DFT results

Within r2SCAN meta-GGA, monoclinic HfMoW2O10 in Cm, #8 is found to have a density of 6.953 g cm⁻³, an avg. NN distance rNN of 1.891 angstrom, an a of 7.756 angstrom, a b lattice parameter of 7.666 angstrom, a length of lattice vector c of 6.693 angstrom and a lattice parameter β (conventional cell) of 105.7 degrees.
Within HSE06 hybrid DFT, orthorhombic aluminum titanate in Pnnm, #58 is found to have a density of 3.235 g cm⁻³, an avg. NN distance rNN of 1.822 angstrom, an a of 7.834 angstrom, a b lattice parameter of 8.201 angstrom, a length of lattice vector c of 5.812 angstrom and a Ti-site bond length averaged over the 4 nearest neighbours of 1.803 angstrom. Measurements on Al2TiO5 (Cmcm) find a density of 3.702 g/cm³.